DFT results

We ran rev-vdW-DF2 on IrO3 adsorbed on the Ir(100) surface (remark: some starts fell apart, so it may be short-lived) and found that its minimum Ir-Ir bond length between adsorbate and surface is 2.53 Å, its minimum bond length from adsorbed-species oxygen to surface iridium is 1.88 Å and its length of the longest Ir-O bond within the adsorbed species is 1.95 Å.